Computed values

compound	space group	case	method	remark	result
4H-silicon carbide	No. 186	B_{C}-P_{C} associate, lowest-energy structure taken separately for each charge	HSE06	not checked against measurements	relaxation volume of the defect with charge 0 16.6 Å^3; slope of the defect formation energy versus biaxial strain in the (001) plane (tensile positive) for charge state 0 -441 meV/%; strain derivative of the defect formation energy for uniaxial stress along [100] (tensile strain positive), charge state 0, minimum over defect orientations -177 meV/%; highest slope of formation energy vs. tensile strain among defect orientations, uniaxial stress along [100], charge 0 -173 meV/%
monoclinic hafnium oxide	No. 14	K_{i} center, most stable configuration on the diffusion path	HSE06	a rival form or path lies close; not checked against measurements	relaxation volume of the defect with charge +1, electron chemical potential at the VBM 14.0 Å^3; relaxation volume at charge +1, Fermi level at the bottom of the conduction band 14.1 Å^3